Simulation summary

Q: What does GGA-PBE give for L21-AlNi2Ti?
A: The magnetic moment per atom is 0.0 μB/atom.